Simulation summary

- (116)-oriented MgHgGe2P4 surface (#82): r2SCAN meta-GGA surface energy 0.77 J/m2